First-principles data

When CuCd$_{2}$GaSe$_{4}$ (space group I$\bar{4}$2m) is calculated with r2SCAN meta-GGA, the crystal density is 5.56 g/cm^3, the energy relative to competing phases is 22 meV/atom and the E$_{coh}$ is 3.02 eV/atom.

When TcNi$_{2}$ (space group Immm) is calculated with r2SCAN meta-GGA, the crystal density is 10.26 g/cm^3, the energy relative to competing phases is 70 meV/atom, the E$_{coh}$ is 5.15 eV/atom and the Fermi-level density of states is 0.70 per eV per atom.

We ran r2SCAN+rVV10 on PbIn$_{2}$S$_{4}$ (space group Pnma) and found that its crystal density is 6.04 g/cm^3, its energy relative to competing phases is -7 meV/atom and its E$_{coh}$ is 3.73 eV/atom. As measured, PbIn2S4 (monoclinic) has a density of 5.23 g/cm³ (calculated from X-ray cell).

When BaTi$_{4}$O$_{9}$ (space group Pmmn) is calculated with r2SCAN meta-GGA, the crystal density is 4.50 g/cm^3, the energy relative to competing phases is 9 meV/atom and the E$_{coh}$ is 6.68 eV/atom. In experiments on it, the density is 4.6 g/cm³ (given as specific gravity).